DFT results

PET-OMAD-S (machine-learned potential) gives Ga6PN5 (P31m) a lowest zone-center optical phonon frequency (negative if imaginary) of 122.2 cm^-1.
EAM (force field) gives TiWCu4 (F-43m) a lowest zone-center optical phonon frequency (negative if imaginary) of 71.27 cm^-1.
PBE gives SnO2 (P42/nmc) (remark: doubtful) a lowest zone-center optical phonon frequency (negative if imaginary) of 35.26 cm^-1.
PBEsol predicts that hexagonal InN has a lowest zone-center optical phonon frequency (negative if imaginary) of 83.59 cm^-1.
PBE+D3(BJ) predicts that CdHgSeTe (P3m1) (uniaxially strained by -1.5% along [0001], zero transverse strain) has a lowest zone-center optical phonon frequency (negative if imaginary) of 12.69 cm^-1.
PBE predicts that NaBiS2 (R-3m) (biaxially strained by -1.5% in the (0001) plane, cell otherwise fixed) has a lowest zone-center optical phonon frequency (negative if imaginary) of 89.99 cm^-1.
PET-OMAD-S (machine-learned potential) predicts that Ga3PAs2 (Imm2) (uniaxial strain ∥ [001]: -2.25%) has a lowest zone-center optical phonon frequency (negative if imaginary) of 70.36 cm^-1.
PET-OMAD-S (machine-learned potential) predicts that Zr2Ge2SeS (P4mm) has a lowest zone-center optical phonon frequency (negative if imaginary) of 108.1 cm^-1.
MACE-MPA-0 (machine-learned potential) gives Ni6GeSi2 (P-62m) a lowest zone-center optical phonon frequency (negative if imaginary) of 127.6 cm^-1.
SevenNet-0+D3(BJ) (machine-learned potential) predicts that LiNaTa2O6 (R3) has a lowest zone-center optical phonon frequency (negative if imaginary) of 118.9 cm^-1.
SevenNet-l3i5 (machine-learned potential) gives AuAgCd2Pb2 (F222) (remark: doubtful: it relaxed to a cell whose proportions differ from the given one's by over 8%) a lowest zone-center optical phonon frequency (negative if imaginary) of 26.76 cm^-1.
PBE+D3(BJ) predicts that tetradymite-type Sb2SeTe2 (uniaxially strained by +3% along [11-20], zero transverse strain) has a lowest zone-center optical phonon frequency (negative if imaginary) of 45.36 cm^-1.
PBE predicts that MgZnTe2 (R3m) has a lowest zone-center optical phonon frequency (negative if imaginary) of 39.75 cm^-1.
Tersoff (force field) predicts that Ge3Si (P-4m2) (strained +3% in shear between [100] and [001]) has a lowest zone-center optical phonon frequency (negative if imaginary) of 168.0 cm^-1.
PET-OMat-S (machine-learned potential) predicts that Y2InN3 (I4/mmm) has a lowest zone-center optical phonon frequency (negative if imaginary) of 104.6 cm^-1.
PBE gives tetragonal zircon BiVO4 a lowest zone-center optical phonon frequency (negative if imaginary) of 63.07 cm^-1, an ε_∞ (isotropic average) of 5.673, a zero-frequency electronic refractive index (directional average) of 2.382 and an optical birefringence (extraordinary minus ordinary) of 0.358. As measured, BiVO4 (phase not stated) has a refractive index of 2.45 (at 670 nm, mean index).